{"compound": "F_O defect in amorphous InGaZnO₄ with a low mass density of 5.24 g cm⁻³", "system": "at an O site originally bonded to Ga at 1.82 Å, Zn at 1.90 Å, In at 2.11 Å", "method": "r²SCAN", "remark": "a learned potential made the glass; not checked against measurements; one site in one model", "reaction energy of filling the O vacancy (negative if favourable) (from ½F2, charge 0 when empty and +1 when filled, Fermi level at the conduction band minimum) [eV]": -4.52, "reaction energy of filling the O vacancy (negative if favourable) (from ½F2, charge +2 when empty and +1 when filled, Fermi level at the conduction band minimum) [eV]": -5.04}